First-principles data

According to transition-state theory on r2SCAN+rVV10, the reaction O-H* + HfCp(OMe)3 → O-Hf(C5H5)(OMe)2* + MeOH (HfCp(OMe)3 = (cyclopentadienyl)trimethoxohafnium) at a full inhibitor layer of butanethiol (bound by BuSH + OH* → C4H9S* + H2O; 3.3 per nm²), less one molecule per cell, on a-HfO₂ with a surface OH coverage of 6.7 per nm² (1.19 nm² supercell, gas pressure 10 Pa) (remark: not checked against measurements; one patch of a glass that a learned potential made; with estimated vibrations) has an activation energy of the reaction from the adsorbed state, from the local Arrhenius slope at 250 °C of 0.66 eV, a log₁₀ of the Arrhenius prefactor for the surface reaction starting from the adsorbed state, in s⁻¹, at 250 °C of 13.1, a common logarithm of the forward reaction rate coefficient (per second, from the adsorbed state) at 250 °C of 6.7, a log10 of the rate constant of the reverse reaction in s⁻¹ at 250 °C of 13.0, an Arrhenius activation energy for desorption of the gaseous product at 250 °C of 0.49 eV and a log10(ν_des / s⁻¹) of the gaseous product at 250 °C of 17.0.